| Formula | Space group | System | Theory | Remark | Ionization energy [eV] | measured |
|---|---|---|---|---|---|---|
| CaSb2O4 | P42/mbc | (110) surface | r2SCAN | - | 5.88 | - |
| AlGeS (0001) surface | R3̄m | - | r2SCAN+D4 | - | 4.10 | - |
| CsLiZn2Te3 | P42/mmc | (112) surface | r2SCAN+rVV10 | - | 4.82 | - |
| ZnBeTe₂ (112̄0) surface | R3m | - | r2SCAN+rVV10 | - | 5.41 | - |
| PbSb2O6-type strontium metaantimonate (0001) surface | P3̄1m | - | r2SCAN | - | 4.99 | - |
| Sr₂MgTeO₆ (112̄) surface | C2/m | - | r2SCAN | - | 6.25 | - |
| NaPrP₂S₆ (100) surface | P2₁/c | - | r2SCAN | 4f levels left out | 6.33 | - |
| Ba₃MgTe₂S₃ (101̄0) surface | P6₃/m | - | r2SCAN+rVV10 | - | 3.78 | - |
| Lu₂UO₆ (421̄) surface | C2/c | - | r2SCAN | - | 6.27 | - |
| Cu3TaTe4 | P-43m | (100) surface | r2SCAN | - | 4.53 | - |
| Li₂InSb (100) surface | Fm3̄m | - | r2SCAN+rVV10 | - | 2.82 | - |
| BaSnIr2O6 | C2/m | (001) surface | r2SCAN | - | 1.47 | - |
| PbTiO3 | P4122 | (001) surface | r2SCAN | - | 5.64 | PbTiO3 (P4mm): ionisation energy = 6.9 eV (valence band maximum relative to vacuum) |
| Li₃In₂AlTe₆ (110) surface | I4̄2d | - | r2SCAN | - | 5.89 | - |
| Y₄Pt₄O₁₃ (010) surface | Imm2 | - | r2SCAN | - | 4.89 | - |
| Cs₂MgHgBr₆ (210) surface | Fm3̄m | - | r2SCAN+rVV10 | - | 6.65 | - |
| β-manganous sulfide (110) surface | - | - | r2SCAN | - | 5.78 | - |
| AgHg₂PO₄ (110) surface | Pbam | - | r2SCAN | - | 6.40 | - |
| Ba₂MgIrO₆ (110) surface | Fm3̄m | - | r2SCAN | - | 4.93 | - |
| 6H-gallium monoarsenide (112̄0) surface | - | - | r2SCAN+rVV10 | - | 5.26 | GaAs (F-43m): ionisation energy = 5.47 eV (vacuum-cleaved surface) |
| InGaS₂ (010) surface | Pmn2₁ | - | r2SCAN+rVV10 | - | 6.53 | - |
| germanium disulphide (001) surface | P4̄m2 | - | r2SCAN | - | 5.94 | - |
| KPOF₅ (001) surface | P1̄ | - | r2SCAN+rVV10 | - | 7.15 | - |
| Pt₂Sn₂SeS (100) surface | P2₁ | - | r2SCAN | - | 5.63 | - |
| LiZnPSe₄ (100) surface | I4̄ | - | r2SCAN+rVV10 | - | 6.02 | - |
| BaThTe₃ (101) surface | Pnma | - | r2SCAN | - | 5.36 | - |
| RuAsSe (100) surface | P1̄ | - | r2SCAN+rVV10 | - | 5.29 | - |
| indium orthotantalate (100) surface | I4₁md | - | r2SCAN | - | 7.90 | - |
| Ca2WRe2O12 | C2/c | (11-1) surface | r2SCAN | - | 8.14 | - |
| W2MoSe4S2 | R3m | (0001) surface | r2SCAN+rVV10 | - | 5.30 | - |
| Cu₂CdSiS₄ (010) surface | Pc | - | r2SCAN | - | 5.07 | - |
| Mg₂GaAl₃C₄ (0001) surface | P3̄m1 | - | r2SCAN | - | 3.96 | - |